First-principles data

When the reaction Mo(PhEt)2 → C16H19Mo* + H* (by C-H scission; Mo(PhEt)2 = bis(ethylbenzene)molybdenum) at a full inhibitor layer of aniline (bound by aniline → C6H6N* + ½ H2; 2.0 per nm²), less one molecule per cell, on clean tungsten (110) surface (supercell area of 1.48 nm²) is calculated with r²SCAN+rVV10, the q_Bader of the reacting W atom at the transition state is 0.30 e, the q_Bader of the reacting C atom at the transition state is -0.39 e and the q_Bader of the reacting H atom at the transition state is -0.16 e.